Computed values

According to r²SCAN, the (10-10) surface of PdCu [R-3m] (9.3 Å film) has a density of states within about 0.2 eV of the Fermi level of 0.582 states/eV per atom.